{"formula": "CoPt2Ni", "sg": "P2/m", "xc": "HSE12", "bulk modulus [GPa]": 204}
{"formula": "In3Ir2Ag", "sg": "P4/mmm", "xc": "GGA-PBEsol", "formation energy [eV/atom]": -0.01}
{"formula": "Li2MgZnN2", "sg": "R3m", "xc": "PET-OMat-S (machine-learned potential)", "bulk modulus [GPa]": 106}
{"formula": "Ta2AgAl5", "sg": "P4/mmm", "xc": "r2SCAN meta-GGA", "formation energy [eV/atom]": -0.11}
{"formula": "BaHfN2", "sg": "I-42d", "xc": "SevenNet-0+D3(BJ) (machine-learned potential)", "elastic constant C44 [GPa]": 36.96, "Poisson's ratio (Hill average)": 0.366, "longitudinal speed of sound in a polycrystal [km/s]": 3.789, "transverse speed of sound in a polycrystal [km/s]": 1.742, "elastic Debye temperature [K]": 217.8}
{"formula": "LaSnSbO6", "sg": "P312", "xc": "PET-MAD-S 1.6 (machine-learned potential)", "elastic constant C44 [GPa]": 61.81, "Poisson's ratio (Hill average)": 0.305, "longitudinal speed of sound in a polycrystal [km/s]": 5.885, "transverse speed of sound in a polycrystal [km/s]": 3.117, "elastic Debye temperature [K]": 427.2}
{"formula": "WRu3Al2", "sg": "P4/mmm", "xc": "HISS", "bulk modulus [GPa]": 261}
{"formula": "CaSnTe2", "sg": "P4/mmm", "xc": "SCAN0", "theoretical band gap [eV]": 1.22}
{"formula": "La3LuSe4F4", "sg": "Imm2", "xc": "r2SCAN meta-GGA", "remark": "doubtful", "hole mass (harmonic mean over directions) [m_e]": 1.132}
{"formula": "NaSrZnBi", "sg": "F-43m", "xc": "DFT-LDA", "volume [Å³/atom]": 27.2}
{"formula": "MgCd4Te5", "sg": "I-4m2", "xc": "PET-OMat-S (machine-learned potential)", "formation energy [eV/atom]": -0.55}
{"formula": "4H-Ag", "sg": "P63/mmc", "case": "+2% biaxial strain in the (0001) plane", "xc": "EAM (force field)", "energy relative to the unstrained cell [meV/atom]": 7.576, "mean in-plane stress, positive in tension [GPa]": 3.350}
{"formula": "Al2SSe2", "sg": "I41md", "xc": "r2SCAN meta-GGA", "electron effective mass [m_e]": 0.41}
{"formula": "B5N2P2Sb", "sg": "R3m", "xc": "r²SCAN+SOC", "remark": "doubtful", "density of states within about 0.2 eV of the Fermi level [states/eV per atom]": 0.137}
{"formula": "Cs2SnCl4I2", "sg": "I4/mmm", "xc": "rVV10", "remark": "doubtful: it includes the strain energy of another functional's geometry", "formation energy [eV/atom]": -1.57}
{"formula": "L12 VIr3", "case": "on the lattice of TiIr3", "xc": "HSE06 hybrid DFT", "theoretical band gap [eV]": 0.00}